Calculated properties

According to r²SCAN+U+rVV10 shifted to the HSE06 gap, RbSrCrCl6 [P-31c] has a photon energy at which the direct absorption coefficient reaches 1 μm⁻¹ of 4.41 eV, a calculated offset of the absorption onset above the band gap of 0.05 eV, a photon energy at which the direct absorption coefficient reaches 10 μm⁻¹ of 5.00 eV, a direct absorption coefficient at 589 nm of 0.00 per μm and a η_max of an ideal 0.5 μm thick solar cell (direct transitions only) of 0.0 %.
At the r²SCAN+rVV10 shifted to the HSE06 gap level, K2ReCl4F2 [I4/mmm] shows a photon energy at which the direct absorption coefficient reaches 1 μm⁻¹ of 3.50 eV, a calculated offset of the absorption onset above the band gap of 0.69 eV, a photon energy at which the direct absorption coefficient reaches 10 μm⁻¹ of 3.53 eV, a direct absorption coefficient at 589 nm of 0.00 per μm and a η_max of an ideal 0.5 μm thick solar cell (direct transitions only) of 1.0 %.
According to r²SCAN shifted to the HSE06 gap, Cs3SbBr2F6 [C2/m] has a photon energy at which the direct absorption coefficient reaches 1 μm⁻¹ of 5.80 eV, a calculated offset of the absorption onset above the band gap of 1.97 eV, a photon energy at which the direct absorption coefficient reaches 10 μm⁻¹ of 6.74 eV, a direct absorption coefficient at 589 nm of 0.00 per μm and a η_max of an ideal 0.5 μm thick solar cell (direct transitions only) of 0.0 %.
According to r²SCAN shifted to the HSE06 gap + spin-orbit coupling, Al(OH)2At·2H2O [C2/c] has a photon energy at which the direct absorption coefficient reaches 1 μm⁻¹ of 3.90 eV, a calculated offset of the absorption onset above the band gap of 0.06 eV, a photon energy at which the direct absorption coefficient reaches 10 μm⁻¹ of 4.84 eV, a direct absorption coefficient at 589 nm of 0.00 per μm and a η_max of an ideal 0.5 μm thick solar cell (direct transitions only) of 0.1 %.
At the r²SCAN shifted to the HSE06 gap + spin-orbit coupling level, NaBiWMoO8 [I-4] shows a photon energy at which the direct absorption coefficient reaches 1 μm⁻¹ of 3.90 eV, a calculated offset of the absorption onset above the band gap of 0.36 eV, a photon energy at which the direct absorption coefficient reaches 10 μm⁻¹ of 4.00 eV, a direct absorption coefficient at 589 nm of 0.00 per μm and a η_max of an ideal 0.5 μm thick solar cell (direct transitions only) of 0.1 %.
At the r²SCAN shifted to the HSE06 gap level, Na2LiRhH6 [P-3m1] shows a photon energy at which the direct absorption coefficient reaches 1 μm⁻¹ of 4.34 eV, a calculated offset of the absorption onset above the band gap of 0.39 eV, a photon energy at which the direct absorption coefficient reaches 10 μm⁻¹ of 5.41 eV, a direct absorption coefficient at 589 nm of 0.00 per μm and a η_max of an ideal 0.5 μm thick solar cell (direct transitions only) of 0.0 %.
According to r²SCAN shifted to the HSE06 gap, RbSeO2F [P21/m] has a photon energy at which the direct absorption coefficient reaches 1 μm⁻¹ of 4.97 eV, a calculated offset of the absorption onset above the band gap of 0.01 eV, a photon energy at which the direct absorption coefficient reaches 10 μm⁻¹ of 5.12 eV, a direct absorption coefficient at 589 nm of 0.00 per μm and a η_max of an ideal 0.5 μm thick solar cell (direct transitions only) of 0.0 %.
According to r²SCAN shifted to the HSE06 gap, β-beryllium hydroxide has a photon energy at which the direct absorption coefficient reaches 1 μm⁻¹ of 7.51 eV, a calculated offset of the absorption onset above the band gap of 0.04 eV, a photon energy at which the direct absorption coefficient reaches 10 μm⁻¹ of 8.16 eV, a direct absorption coefficient at 589 nm of 0.00 per μm and a η_max of an ideal 0.5 μm thick solar cell (direct transitions only) of 0.0 %.
At the r²SCAN shifted to the HSE06 gap level, KErMo2O8 [Pbcn] (remark: 4f levels left out) shows a photon energy at which the direct absorption coefficient reaches 1 μm⁻¹ of 5.21 eV, a calculated offset of the absorption onset above the band gap of 0.23 eV, a photon energy at which the direct absorption coefficient reaches 10 μm⁻¹ of 5.45 eV, a direct absorption coefficient at 589 nm of 0.00 per μm and a η_max of an ideal 0.5 μm thick solar cell (direct transitions only) of 0.0 %.
According to r²SCAN+rVV10 shifted to the HSE06 gap, SrHgGeS4 [Ama2] has a photon energy at which the direct absorption coefficient reaches 1 μm⁻¹ of 3.40 eV, a calculated offset of the absorption onset above the band gap of 0.50 eV, a photon energy at which the direct absorption coefficient reaches 10 μm⁻¹ of 3.63 eV, a direct absorption coefficient at 589 nm of 0.00 per μm and a η_max of an ideal 0.5 μm thick solar cell (direct transitions only) of 1.8 %.
At the r²SCAN shifted to the HSE06 gap level, Ca2CdO2Cl2 [C2/m] shows a photon energy at which the direct absorption coefficient reaches 1 μm⁻¹ of 5.23 eV, a calculated offset of the absorption onset above the band gap of 0.35 eV, a photon energy at which the direct absorption coefficient reaches 10 μm⁻¹ of 5.78 eV, a direct absorption coefficient at 589 nm of 0.00 per μm and a η_max of an ideal 0.5 μm thick solar cell (direct transitions only) of 0.0 %.
At the r²SCAN+U shifted to the HSE06 gap level, CoP3O9 [Pccn] shows a photon energy at which the direct absorption coefficient reaches 1 μm⁻¹ of 3.30 eV, a calculated offset of the absorption onset above the band gap of 0.02 eV, a photon energy at which the direct absorption coefficient reaches 10 μm⁻¹ of 3.37 eV, a direct absorption coefficient at 589 nm of 0.00 per μm and a η_max of an ideal 0.5 μm thick solar cell (direct transitions only) of 2.3 %.